Simulation summary

With SevenNet-0 (machine-learned potential), we obtain for orthorhombic Ba2O4Si an E_form of -3.02 eV/atom. Experiment gives it a formation enthalpy of -2284.9 kJ/mol (298 K).
With OFR2, we obtain for AgCu2Cl4 (space group I-4) an E_form of -0.57 eV/atom.
With DFT-LDA, we obtain for S2Sb (space group C2/m, no. 12) (remark: doubtful: it includes the strain energy of another functional's geometry) an E_form of -0.31 eV/atom.
With DFT (PBEsol), we obtain for CaPtP (space group P63/mmc) an E_form of -1.15 eV/atom.
With DFT (r2SCAN), we obtain for C2NbTa2 (space group R-3m, no. 166) an E_form of -0.74 eV/atom.
With SCAN, we obtain for GaNbPt (space group F-43m, no. 216) an E_form of -0.94 eV/atom.
With DFT-LDA, we obtain for Pb2Ge2S3Se (space group R-3m) an E_form of -0.43 eV/atom.
Calculations on As2Hg (space group Fmmm, no. 69) with vdW-DF3-opt1 yield an E_form of 0.28 eV/atom.
With DFT-LDA, we obtain for CrMoSi4C6 (space group P3m1) (remark: doubtful: it includes the strain energy of another functional's geometry) an E_form of 0.11 eV/atom.
Calculations on CsLiMnTe2 (space group I-4m2) with DFT (r2SCAN) (remark: not the ground state) yield an E_form of -1.10 eV/atom.
Calculations on ordered AlP0.25As0.75 (space group P-4m2, no. 115) with PET-OMat-S (machine-learned potential) yield an E_form of -0.51 eV/atom.
With MACE-MPA-0 (machine-learned potential), we obtain for GeNNaO (space group Pmmn, no. 59) an E_form of -0.86 eV/atom.
With DFT-LDA, we obtain for K2SrCd2S4 (space group C2/m) (remark: doubtful: it includes the strain energy of another functional's geometry) an E_form of -1.23 eV/atom.
With rev-vdW-DF2, we obtain for NiPt2Ti (space group I4/mmm, no. 139) an E_form of -0.78 eV/atom.
With SOGGA, we obtain for ordered Ta0.5Nb0.5As0.5P0.5 (space group Pc, no. 7) an E_form of -0.88 eV/atom.
With DFT (PBEsol), we obtain for C4MgSr (space group Cmmm, no. 65) an E_form of 0.34 eV/atom.
With DFT (PBEsol), we obtain for Pb4SnTe5 (space group R-3m) an E_form of -0.36 eV/atom.
Calculations on ordered W0.5Mo0.5O2 (space group Cmmm, no. 65) with DFT (r2SCAN) yield an E_form of -2.04 eV/atom.
Calculations on C6Nb5V (space group P-3m1, no. 164) with PET-OMat-S (machine-learned potential) yield an E_form of -0.49 eV/atom.
Calculations on CGe2Pb4Si (space group I-42m) with DFT (r2SCAN) yield an E_form of 0.62 eV/atom.
Calculations on Ba2CuZnSn2 (space group P-6m2) with DFT (PBEsol) yield an E_form of -0.46 eV/atom.
Calculations on Mo3NbPd8 (space group C2/m, no. 12) with AM05 yield an E_form of -0.22 eV/atom.
Calculations on NdScSi (space group I4/mmm, no. 139) with DFT (r2SCAN) yield an E_form of -0.57 eV/atom.
Calculations on C2CdSiZr4 (space group P-6m2, no. 187) with DFT (r2SCAN) yield an E_form of -0.77 eV/atom.